{"formula": "half-Heusler HfIrAs", "sg": "F-43m", "xc": "DFT-r2SCAN", "length of lattice vector a [angstrom]": 6.099, "mass per unit volume [g/cm3]": 13.05, "nearest-neighbor distance averaged over all atoms [angstrom]": 2.641, "mean Hf–neighbor distance (4 nearest neighbors) [angstrom]": 2.641}
{"formula": "W-Ru compound WRu₂", "sg": "P1̄, #2", "xc": "MACE-MPA-0 (machine-learned potential)", "remark": "doubtful", "incompressibility [GPa]": 333}
{"formula": "pyrite-type ruthenium(IV) oxide", "xc": "DFT-r2SCAN", "calculated energy band gap [eV]": 0.00, "experiment": "RuO2 (rutile, P42/mnm): band gap = 0 eV (metallic, no gap)"}
{"formula": "Zr-Rh-Sn compound Zr₆RhSn", "sg": "Pm3̄, #200", "xc": "r²SCAN+D3(BJ)+SOC", "calculated energy band gap [eV]": 0.00}
{"formula": "Cs2SrMnI5Br", "sg": "I4mm", "xc": "DFT (LDA)", "calculated energy band gap [eV]": 1.53}
{"formula": "calcium manganese bromide CaMnBr₆", "sg": "C2, #5", "xc": "rVV10", "calculated energy band gap [eV]": 0.57}
{"formula": "Nb-Al-Bi compound Nb₆AlBi", "sg": "Pm3̄, #200", "xc": "MACE-MPA-0 (machine-learned potential)", "remark": "without LO-TO splitting", "highest optical phonon frequency at Γ [cm⁻¹]": 202}
{"formula": "3C-silicon carbide", "sg": "F4̄3m, #216", "case": "+3% biaxial strain in the (111) plane", "xc": "MEAM (force field)", "total energy per atom referenced to zero strain [meV per atom]": 25.31, "mean in-plane stress (negative in compression) [GPa]": 12.62}
{"formula": "BePbZnCdS4", "sg": "I-4", "xc": "vdW-DF3-opt1", "formation energy per atom [eV atom⁻¹]": -0.76}
{"formula": "V-Fe compound V₅Fe", "sg": "Cmmm, #65", "xc": "r²SCAN+rVV10", "average DOS within approximately ±0.2 eV of the Fermi level [states/eV per atom]": 0.965}
{"formula": "CdLiAgSiS₄", "sg": "I4̄, #82", "xc": "DFT-PBEsol", "calculated energy band gap [eV]": 1.71}
{"formula": "Ge2BiGaTe5", "sg": "Cm", "xc": "rev-vdW-DF2", "formation energy per atom [eV atom⁻¹]": -0.11}
{"formula": "In2Ga2AlAs5", "sg": "I-4m2", "xc": "DFT-PBEsol", "calculated energy band gap [eV]": 0.25}
{"formula": "In-Y-Sc-Al compound InYScAl", "sg": "F4̄3m, #216", "xc": "HISS", "incompressibility [GPa]": 69}
{"formula": "Rb4KH5", "sg": "R-3m", "case": "-1% biaxial strain in the (0001) plane", "xc": "DFT-r2SCAN", "lowest ω_opt(Γ) (< 0 if imaginary) [cm⁻¹]": 34.28, "average ε∞": 2.643, "direction-averaged n(0)": 1.626, "double refraction (ne − no)": 0.002}
{"formula": "Cd2MgZn3S6", "sg": "P1", "xc": "DFT-HSE06", "calculated lowest direct bandgap [eV]": 2.984}